Simulation summary

| Formula | Case | Method | Remark | Transition level above valence band of GaN (+4/+3) [eV] | Transition level above valence band of GaN (+3/+2) [eV] | Transition level above valence band of GaN (+3/-1) [eV] |
|---|---|---|---|---|---|---|
| V_Ga + H near the Al2SiO5/GaN(0001) interface | depth 3.5 Å in the GaN, Ga-polar (0001) face against Al2SiO5, interface 1 | TASK | one site in one model; the defect moves or rebonds away from this site; includes a wider rearrangement of the stack; an unsure charge correction; the same calculation in HSE06 missed its lab check | 0.19 | 1.19 | 0.99 |